Computed values

## Ni2I3Cl [C2/m]
r²SCAN+U+rVV10 results
electric field gradient Vzz at Cl: -5.88 ×10²¹ V/m²
ηQ(Cl): 0.30
Cl quadrupolar coupling magnitude: 11.6 MHz
highest nuclear quadrupole resonance frequency of chlorine: 5.89 MHz

## Ta5Ru6Sn [P2/m]
r2SCAN meta-GGA results
electric field gradient Vzz at Sn: 2.76 ×10²¹ V/m²
ηQ(Sn): 0.20

## Rb2BaBi2O7 [I4/mmm]
r2SCAN meta-GGA results
electric field gradient Vzz at Rb: 1.77 ×10²¹ V/m²
ηQ(Rb): 0.00
Rb quadrupolar coupling magnitude: 5.73 MHz
highest nuclear quadrupole resonance frequency of rubidium: 2.86 MHz
electric field gradient Vzz at Ba: -1.65 ×10²¹ V/m²
ηQ(Ba): 0.00

## MgHf4GaC2 [P-6m2]
r2SCAN meta-GGA results
electric field gradient Vzz at Mg: -2.70 ×10²¹ V/m²
ηQ(Mg): 0.00
Mg quadrupolar coupling magnitude: 13.0 MHz
highest nuclear quadrupole resonance frequency of magnesium: 3.89 MHz
electric field gradient Vzz at Ga: -17.1 ×10²¹ V/m²
ηQ(Ga): 0.00

## Mg8Pt2Cu [Immm]
r2SCAN meta-GGA results
electric field gradient Vzz at Cu: -1.81 ×10²¹ V/m²
ηQ(Cu): 0.90
Cu quadrupolar coupling magnitude: 9.63 MHz
highest nuclear quadrupole resonance frequency of copper: 5.43 MHz

## MoFe14Al [Cmmm]
r2SCAN meta-GGA results
electric field gradient Vzz at Mo: -3.06 ×10²¹ V/m²
ηQ(Mo): 0.82
Mo quadrupolar coupling magnitude: 1.63 MHz
highest nuclear quadrupole resonance frequency of molybdenum: 0.444 MHz
electric field gradient Vzz at Al: 0.63 ×10²¹ V/m²
ηQ(Al): 0.67

## CoSnSb [Pmn21]
r2SCAN meta-GGA results
electric field gradient Vzz at Sb: -20.3 ×10²¹ V/m²
ηQ(Sb): 0.55
Sb quadrupolar coupling magnitude: 266 MHz
highest nuclear quadrupole resonance frequency of antimony: 75.9 MHz

## LaCuGa6 [P4/mmm]
r2SCAN meta-GGA results
electric field gradient Vzz at La: 1.34 ×10²¹ V/m²
ηQ(La): 0.00
La quadrupolar coupling magnitude: 6.68 MHz
highest nuclear quadrupole resonance frequency of lanthanum: 1.43 MHz
electric field gradient Vzz at Cu: 0.75 ×10²¹ V/m²
ηQ(Cu): 0.00

## Ga6Ge5 [R-3c]
r2SCAN meta-GGA results
electric field gradient Vzz at Ga: -6.71 ×10²¹ V/m²
ηQ(Ga): 0.53
Ga quadrupolar coupling magnitude: 27.7 MHz
highest nuclear quadrupole resonance frequency of gallium: 14.5 MHz

## Cs2TeCl4F2 [I4/mmm]
r²SCAN+rVV10 results
electric field gradient Vzz at Cl: 14.0 ×10²¹ V/m²
ηQ(Cl): 0.09
Cl quadrupolar coupling magnitude: 27.7 MHz
highest nuclear quadrupole resonance frequency of chlorine: 13.9 MHz
electric field gradient Vzz at F: 9.51 ×10²¹ V/m²
ηQ(F): 0.00

## Sr2GeO4 [P2_1/m]
r2SCAN meta-GGA results
electric field gradient Vzz at Ge: 2.21 ×10²¹ V/m²
ηQ(Ge): 0.87
Ge quadrupolar coupling magnitude: 10.5 MHz
highest nuclear quadrupole resonance frequency of germanium: 1.63 MHz

## Ca2BN2Cl [Pnma]
r2SCAN meta-GGA results
electric field gradient Vzz at B: -3.60 ×10²¹ V/m²
ηQ(B): 0.03
B quadrupolar coupling magnitude: 3.53 MHz
highest nuclear quadrupole resonance frequency of boron: 1.76 MHz
electric field gradient Vzz at Cl: -1.72 ×10²¹ V/m²
ηQ(Cl): 0.54

## LaCoBN [P4/nmm]
r2SCAN meta-GGA results
electric field gradient Vzz at N: 0.23 ×10²¹ V/m²
ηQ(N): 0.00
N quadrupolar coupling magnitude: 0.115 MHz
highest nuclear quadrupole resonance frequency of nitrogen: 0.087 MHz

## YNiAl [Pbcm]
r2SCAN meta-GGA results
electric field gradient Vzz at Al: -1.82 ×10²¹ V/m²
ηQ(Al): 0.17
Al quadrupolar coupling magnitude: 6.47 MHz
highest nuclear quadrupole resonance frequency of aluminum: 1.93 MHz

## CsPbGaSe3 [Cmcm]
r²SCAN+rVV10 results
electric field gradient Vzz at Cs: 4.40 ×10²¹ V/m²
ηQ(Cs): 0.72
Cs quadrupolar coupling magnitude: 0.365 MHz
highest nuclear quadrupole resonance frequency of cesium: 0.074 MHz
electric field gradient Vzz at Pb: 10.8 ×10²¹ V/m²
ηQ(Pb): 0.10

## Ba8SrCa2 [C2/m]
r2SCAN meta-GGA results
electric field gradient Vzz at Sr: 0.87 ×10²¹ V/m²
ηQ(Sr): 0.31
Sr quadrupolar coupling magnitude: 6.42 MHz
highest nuclear quadrupole resonance frequency of strontium: 1.06 MHz
electric field gradient Vzz at Ca: 0.52 ×10²¹ V/m²
ηQ(Ca): 0.00

## CeRuAsO [P4/nmm]
r2SCAN meta-GGA results
electric field gradient Vzz at Ru: 5.30 ×10²¹ V/m²
ηQ(Ru): 0.00
Ru quadrupolar coupling magnitude: 59.0 MHz
highest nuclear quadrupole resonance frequency of ruthenium: 17.7 MHz
electric field gradient Vzz at As: -4.41 ×10²¹ V/m²
ηQ(As): 0.00

## SmRhIn [P-62m]
r2SCAN meta-GGA results
electric field gradient Vzz at In: 2.47 ×10²¹ V/m²
ηQ(In): 0.71
In quadrupolar coupling magnitude: 46.0 MHz
highest nuclear quadrupole resonance frequency of indium: 7.35 MHz

## PrMgRh [Pnma]
r2SCAN meta-GGA results
electric field gradient Vzz at Mg: -0.44 ×10²¹ V/m²
ηQ(Mg): 0.48
Mg quadrupolar coupling magnitude: 2.10 MHz
highest nuclear quadrupole resonance frequency of magnesium: 0.605 MHz
electric field gradient Vzz at Rh: -6.81 ×10²¹ V/m²
ηQ(Rh): 0.42

## V4AgGaC2 [P-6m2]
r2SCAN meta-GGA results
electric field gradient Vzz at Ag: -6.84 ×10²¹ V/m²
ηQ(Ag): 0.00
electric field gradient Vzz at Ga: -13.2 ×10²¹ V/m²
ηQ(Ga): 0.00
Ga quadrupolar coupling magnitude: 54.7 MHz
highest nuclear quadrupole resonance frequency of gallium: 27.3 MHz

## Ba2UF8 [I4/mmm]
r²SCAN+U results
electric field gradient Vzz at Ba: 5.18 ×10²¹ V/m²
ηQ(Ba): 0.02
Ba quadrupolar coupling magnitude: 29.6 MHz
highest nuclear quadrupole resonance frequency of barium: 14.8 MHz
electric field gradient Vzz at F: 3.38 ×10²¹ V/m²
ηQ(F): 0.40

## Cs3Na3MgI8 [R-3m]
r²SCAN+rVV10 results
electric field gradient Vzz at Cs: -9.23 ×10²¹ V/m²
ηQ(Cs): 0.16
Cs quadrupolar coupling magnitude: 0.765 MHz
highest nuclear quadrupole resonance frequency of cesium: 0.164 MHz
electric field gradient Vzz at Na: 0.23 ×10²¹ V/m²
ηQ(Na): 0.03

## Ca5In2Sb6 [Pbam]
r²SCAN+rVV10 results
electric field gradient Vzz at In: 6.86 ×10²¹ V/m²
ηQ(In): 0.34
In quadrupolar coupling magnitude: 128 MHz
highest nuclear quadrupole resonance frequency of indium: 21.1 MHz

## SrPt5Al2 [Immm]
r2SCAN meta-GGA results
electric field gradient Vzz at Sr: 2.83 ×10²¹ V/m²
ηQ(Sr): 0.42
Sr quadrupolar coupling magnitude: 20.9 MHz
highest nuclear quadrupole resonance frequency of strontium: 3.43 MHz
electric field gradient Vzz at Al: -1.99 ×10²¹ V/m²
ηQ(Al): 0.92